formula & case & method & remark & A$_{dip}$(⁹³Nb) in the convention A∥ = A$_{iso}$ + 2A_dip [MHz] \\
\hline
α-quartz SiO$_{2}$ & Nb$_{\mathrm{Si}}$ center, charge -1, spin 1, about C2 symmetry, nucleus: Nb with 4 O at 1.97 to 2.02 Å, part of the defect and with the most spin & PBEsol on HSE06 geometries & transition-metal guests' couplings missed their lab check; the orbital term is left out, and may be large & 29.9 \\